{"compound": "Pt2PdNi5", "space_group": "R3m", "method": "TM", "mean density of states in a window of roughly ±0.4 eV centred on E_F [states/eV per atom]": 1.200, "spin polarization near E_F [%]": -62.99, "maximum atom-resolved spin moment [μ_B]": 0.831}
{"compound": "Sr2Pd4SnSb3", "space_group": "P-4m2", "system": "neutral Pd vacancy (site 1 of 3), 30-atom cell", "method": "HSE", "mean density of states in a window of roughly ±0.4 eV centred on E_F [states/eV per atom]": 0.411}